Calculated properties

According to DFT-PBEsol, AgB in P6₃/mmc, #194 has a calculated band gap of 0.00 eV.
At the DFT (LDA) level, AuGaSSe in P3m1, #156 shows a calculated band gap of 0.00 eV.
At the MACE-MPA-0 (machine-learned potential) level, Hf₃SnO₈ in C222, #21 shows a volume of 14.2 Å³ per atom.
At the DFT (LDA) level, CoNiGeSi in Pmn2₁, #31 (-2.4% biaxial strain parallel to (001)) shows a density of states within about 0.2 eV of the Fermi level of 0.360 states/eV per atom, an energy relative to the unstrained cell of 14.56 meV/atom and a mean in-plane stress, positive in tension of -8.292 GPa.
At the GLLB-SC level, an ultrathin sheet of HfS₂ shows a calculated smallest direct gap of 3.344 eV.
According to rev-vdW-DF2, ZrSnSe4 in Cmmm has a calculated band gap of 0.00 eV.
At the rev-vdW-DF2 level, ZnSiN₂ in P6̄m2, #187 shows a volume of 12.2 Å³ per atom.
At the DFT-HSE06 level, LiIn₅Se₈ in F4̄3m, #216 shows a calculated smallest direct gap of 0.664 eV.